{"compound": "calcium gallium aluminum sulfide CaGaAlS₄", "space_group": "P4/nbm, No. 125", "system": "in the unit cell of SrGaAlS₄", "method": "DFT (r2SCAN)", "wavenumber of the lowest-lying optical phonon at the Brillouin zone centre (negative if imaginary) [cm^-1]": 58.97}
{"compound": "intermetallic Sr₂MgAu", "space_group": "Amm2, No. 38", "method": "DFT (r2SCAN)", "mean atomic volume [Å^3/atom]": 34}
{"compound": "In2Ga2AsP3", "space_group": "P3m1", "method": "hybrid DFT (HSE06)", "remark": "without LO-TO splitting", "maximum zone-center phonon frequency (no LO-TO splitting) [cm^-1]": 368}
{"compound": "ordered Sn₀.₈₇₅Ge₀.₁₂₅", "space_group": "Cm, No. 8", "system": "pressure: 4 GPa", "method": "DFT (PBEsol)", "remark": "without LO-TO splitting", "maximum zone-center phonon frequency (no LO-TO splitting) [cm^-1]": 230}